Computed values

At the r2SCAN+rVV10 level, the (110) facet of galena (PbS) (Fm-3m) shows an E_surf of 0.47 J m⁻². At the DFT (r2SCAN) level, the (11-20) facet of Pd2Y3 (R-3) shows an E_surf of 1.10 J m⁻². According to DFT (PBEsol), the (20-21) surface of Pt2ZrAl (P63/mmc) has an E_surf of 2.22 J m⁻². According to DFT (r2SCAN), the (211) facet of BeCo2W (Fm-3m) has an E_surf of 3.31 J m⁻². At the DFT (r2SCAN) level, the (910) surface of Zn5O4F2 (Cm) (remark: may be polar) shows an E_surf of 0.68 J m⁻². According to r2SCAN+rVV10, the (11-21) facet of hcp Xe has an E_surf of 0.07 J m⁻². At the DFT (r2SCAN) level, the (010) facet of N3Ti2Zr (Immm) shows an E_surf of 1.46 J m⁻². According to r2SCAN+rVV10, the (110) facet of chalcopyrite As2SnZn has an E_surf of 0.80 J m⁻². At the DFT (r2SCAN) level, the (11-24) facet of B4YZr (P6/mmm) shows an E_surf of 2.58 J m⁻². According to DFT (r2SCAN), the (10-10) facet of NRuW2 (P6_3/mmc) has an E_surf of 2.29 J m⁻². At the DFT (r2SCAN) level, the (010) facet of NiPt2Sr5Zn2 (Cmcm) (nonmagnetic calculation) shows an E_surf of 0.38 J m⁻². According to r2SCAN+rVV10, the (131) facet of BF8Sb (Cmcm) has an E_surf of 0.13 J m⁻². According to DFT (r2SCAN), the (10-14) facet of C53O (R3m) (remark: may be polar) has an E_surf of 3.89 J m⁻². At the DFT (r2SCAN) level, the (001) facet of ordered Ta0.5Nb0.5 (Cmmm) shows an E_surf of 2.40 J m⁻². According to DFT (r2SCAN), the (101) facet of AlNbO6Re (Cmmm) has an E_surf of 1.48 J m⁻². According to r2SCAN+rVV10, the (22-1) facet of BiNaTe2 (C2/c) has an E_surf of 0.32 J m⁻². At the DFT (r2SCAN) level, the (131) surface of SrCu3O4 (Cmmm) shows an E_surf of 0.96 J m⁻². According to DFT (r2SCAN), the (210) facet of eta-AlF3 has an E_surf of 0.92 J m⁻². According to DFT (r2SCAN), the (1-11) surface of KBa7V4O16TeI (P1) has an E_surf of 0.47 J m⁻². At the r2SCAN+rVV10 level, the (0001) facet of Pb3S4Ta2 (R-3m) shows an E_surf of 0.39 J m⁻². At the DFT (r2SCAN) level, the (101) facet of HfNTe (P4/nmm) (remark: perhaps lowered by a distortion) shows an E_surf of 0.24 J m⁻². At the DFT (r2SCAN) level, the (11-2) facet of coesite (O2Si) shows an E_surf of 1.94 J m⁻². When O2Si (phase not stated) is measured, the mean surface energy is 0.2577 J/m² (powder, filler surface in air, sum of dispersion and polar components, gravimetric wetting measurement). At the DFT (r2SCAN) level, the (10-11) facet of FLaSe (P6_3/mmc) shows an E_surf of 0.69 J m⁻². At the DFT (r2SCAN) level, the (100) surface of PtCd (P213) (remark: perhaps lowered by a distortion) shows an E_surf of 0.94 J m⁻².